DFT results

compound	symmetry	case	method	result
cubic Sc₆Zr₂C₆NH	Fm3̄m	spin-orbit: if heavy	isotropic Eliashberg theory in r2SCAN	superconducting critical temperature T_c (isotropic Migdal–Eliashberg, r2SCAN, with any spin–orbit coupling correction) 4.5 K
tetragonal MoTc₂Si	P4/mmm	spin-orbit: if heavy	isotropic Eliashberg theory in r2SCAN	superconducting critical temperature T_c (isotropic Migdal–Eliashberg, r2SCAN, with any spin–orbit coupling correction) 7.7 K
TaVB2	Amm2	spin-orbit: if heavy	Eliashberg theory (on r2SCAN's linear response, with PBEsol's spin-orbit correction)	superconducting critical temperature T_c (isotropic Migdal–Eliashberg, r2SCAN, with any spin–orbit coupling correction) 0.0 K; anisotropic Eliashberg T_c (r2SCAN, with any spin-orbit correction) 0.0 K; dimensionless e-ph coupling constant 0.22; ω_ln 35.8 meV; r2SCAN electronic specific heat coefficient γ, including any spin-orbit correction 2.89 mJ/(mol K²); λ⟨ω²⟩ (r2SCAN, with any SOC correction) 439 meV²
tetragonal TiV₃O	P4/mmm	spin-orbit: if heavy	isotropic Eliashberg theory in r2SCAN	superconducting critical temperature T_c (isotropic Migdal–Eliashberg, r2SCAN, with any spin–orbit coupling correction) 1.6 K